DFT results

## RuPt6Pd (space group #123)
HISS results
density of electronic states g(E) within roughly 0.4 eV on either side of the Fermi level: 0.832 states/eV per atom

## Pd2Au8Ag (space group #12)
HSE results
density of electronic states g(E) within roughly 0.4 eV on either side of the Fermi level: 0.244 states/eV per atom

## Nb4InSiC2 (space group #187)
mBEEF results
density of electronic states g(E) within roughly 0.4 eV on either side of the Fermi level: 0.428 states/eV per atom

## Fe5Sb4 (space group I4/m), neutral Sb vacancy, 27-atom cell
GGA-PBEsol results
density of electronic states g(E) within roughly 0.4 eV on either side of the Fermi level: 0.910 states/eV per atom
spin polarization near EF: -27.60 %
net magnetic moment of the simulation cell (spin only): 26.88 μB
maximum local spin moment: 2.215 μB

## Nb3Au2 (space group #139), silver-on-gold substitution (AgAu), sublattice concentration 1/10
r2SCAN-L results
density of electronic states g(E) within roughly 0.4 eV on either side of the Fermi level: 0.661 states/eV per atom

## Fe5Co (space group #123), neutral iron-site vacancy (VFe) (site 1 of 3), supercell size: 24 atoms
GGA-PBEsol results
density of electronic states g(E) within roughly 0.4 eV on either side of the Fermi level: 0.892 states/eV per atom
spin polarization near EF: -5.13 %
net magnetic moment of the simulation cell (spin only): 52.48 μB
maximum local spin moment: 2.603 μB

## 4Hb-TaS2, niobium-on-tantalum substitution (NbTa) (site 1 of 2), sublattice concentration 1/12
r2SCAN+D3(BJ) results
density of electronic states g(E) within roughly 0.4 eV on either side of the Fermi level: 0.515 states/eV per atom

## HfPdAgAl (space group #216)
HSEsol results
density of electronic states g(E) within roughly 0.4 eV on either side of the Fermi level: 0.308 states/eV per atom

## Ru9Ir7 (space group P3m1)
rev-vdW-DF2 results
density of electronic states g(E) within roughly 0.4 eV on either side of the Fermi level: 0.937 states/eV per atom

## Ti8C3N2 (space group #12), neutral carbon-site vacancy (VC) (site 1 of 2), supercell size: 26 atoms
HISS results
density of electronic states g(E) within roughly 0.4 eV on either side of the Fermi level: 0.443 states/eV per atom

## SnHfNb2S8 (space group #10), neutral sulfur-site vacancy (VS) (next to 1 Nb and 2 Sn), supercell size: 24 atoms
optB86b-vdW results
density of electronic states g(E) within roughly 0.4 eV on either side of the Fermi level: 0.392 states/eV per atom

## AgRhF5 (space group #15)
HSE results
density of electronic states g(E) within roughly 0.4 eV on either side of the Fermi level: 0.106 states/eV per atom
spin polarization near EF: -95.40 %
maximum local spin moment: 0.574 μB

## Ti2V5W5 (space group #156), neutral tungsten antisite on the titanium site (W_Ti) (14-fold site), supercell size: 36 atoms
r2SCAN-L results
density of electronic states g(E) within roughly 0.4 eV on either side of the Fermi level: 1.127 states/eV per atom

## MgPt3 (space group #221), neutral platinum antisite on the magnesium site (PtMg), supercell size: 32 atoms
r²SCAN results
density of electronic states g(E) within roughly 0.4 eV on either side of the Fermi level: 0.776 states/eV per atom

## Ni6ZnSn (space group #187), neutral zinc antisite on the nickel site (ZnNi) (site 1 of 2), supercell size: 24 atoms
HSE results
density of electronic states g(E) within roughly 0.4 eV on either side of the Fermi level: 0.294 states/eV per atom
maximum local spin moment: 0.789 μB

## Hf3Zr2Ge3 (space group #193)
r2SCAN+SOC results
density of electronic states g(E) within roughly 0.4 eV on either side of the Fermi level: 0.482 states/eV per atom